First-principles data

ZrTiB4 [P6/mmm, #191] (1/1 SL) was studied in HSE06, where its mean atomic volume equals 9.3 A^3/atom.